Simulation summary

LDA gives Al3Co2Ti(1 1 0) surface (P4/mmm) (6.0 Å film) (remark: doubtful: it includes the strain energy of another functional's geometry) a surface formation energy of 2.36 J m⁻².

SevenNet-0 (machine-learned potential) gives Al6Co5Fe(0 1 0) surface (Cmmm) (6.0 Å film) a surface formation energy of 2.11 J m⁻².

PBEsol predicts that Pt2HfMgSb2(1 1 0) surface (I-42d) (4.5 Å film) has a surface formation energy of 1.29 J m⁻².

PBEsol gives Zn2HgS2Te(1 0 0) surface (Imm2) (4.0 Å film) a surface formation energy of 0.25 J m⁻².

PBEsol gives MoZr2HfC4(11-20) surface (R3m) (4.8 Å film) a surface formation energy of 3.41 J m⁻².

PBEsol gives Bi5Ga2Ba5(1 1 0) surface (C2/m) (4.5 Å film) a surface formation energy of 0.56 J m⁻².

HISS predicts that VIn2O5(0 0 1) surface (Cmcm) (15.4 Å film) (remark: doubtful: it includes the strain energy of another functional's geometry) has a surface formation energy of 0.68 J m⁻².

PET-OMat-S (machine-learned potential) predicts that ordered Mg0.5Cd0.5S0.75Te0.25(11-20) surface (P3m1) (6.3 Å film) has a surface formation energy of 0.32 J m⁻².